Simulation summary

Compound & Space group & Functional & Modulus of elasticity in shear (isotropic) [GPa] & Tensile modulus (isotropic) [GPa] & Orientation-averaged Poisson's ratio & Second-order elastic constant C$_{11}$ [GPa] & Second-order elastic constant C$_{12}$ [GPa] & Second-order elastic constant C$_{13}$ [GPa] & experiment \\
\hline
alpha-BeH2 & Ibam & DFT-LDA & 30.7 & 70.0 & 0.139 & 65.1 & 5.4 & 5.0 & - \\
CaB$_{6}$ & Pm-3m & HSE06 hybrid DFT & 91.7 & 230 & 0.254 & 458 & 4.9 & 4.9 & Young's modulus 451.11 GPa (293 K) \\